Calculated properties

Compound; Symmetry; Case; Functional; Result
In1 Mn1 Si1; P4/nmm; -; DFT (r2SCAN); formation energy per atom -0.06 eV atom⁻¹
B4 Ta1 Ti1; P6/mmm; (10-12) face; DFT (r2SCAN); surface energy 2.45 J m⁻²
As3 Cr2 In1; Pmn21; -; r2SCAN+rVV10; "max. atomic moment 3.09 Bohr magnetons; magnetic polarization J 0.00 T; abs(P(EF)) 0.00 %; energy advantage of parallel spin alignment over the best alternative arrangement -77 meV per magnetic atom"
Ga1 O3 V1; C2/m; -; r2SCAN+U; mass per unit volume 5.34 g cm⁻³
Ga1 Mo1 O6 Y1; P21; -; DFT (r2SCAN); "mass per unit volume 4.84 g cm⁻³; cohesion energy 5.90 eV atom⁻¹"
Mn4Co8Si2AsP; P4/mmm; (001) surface; DFT (r2SCAN); surface energy 2.13 J m⁻²
ThMnCoSn2; P4/nmm; -; DFT (r2SCAN); magnetization M 0.00 Bohr magnetons per atom
Au1 Ga2 In1 O6; Cmmm; -; DFT (r2SCAN); formation energy per atom -1.54 eV atom⁻¹